| crystal | symmetry | system | method | V/N [Å3/atom] |
|---|---|---|---|---|
| Li₂Sr₄Mg₆N₇ | P3m1 | - | DFT-r2SCAN | 15.2 |
| Zr₂BSe | R3̄m | ISPIN = 1 | DFT-r2SCAN | 17.6 |
| CaPdCd₂ | Cmcm | - | DFT-r2SCAN | 22.2 |
| TlAgS | Pnma | - | optB86b-vdW | 22.4 |
| Cs2CuInCl6 | R-3m | - | r2SCAN+rVV10 | 26.9 |
| Na₄Li₁₁Nb₅O₂₀ | Pmn2₁ | - | DFT-HSE06 | 12.3 |
| Cs₃K(O₂)₂ | Pm | - | DFT-r2SCAN | 25.5 |
| Eu₃(PO₄)₂ | P3̄ | - | r2SCAN+rVV10 | 16.4 |
| Mg2Ni3F12 | R-3 | - | r2SCAN+U | 11.0 |
| Ni3N | P6322 | - | DFT-r2SCAN | 9.6 |
| Co₄Be₃Si | I4/mmm | - | DFT-r2SCAN | 8.9 |
| NOCl | Pnma | - | HSE06+D3 | 20.2 |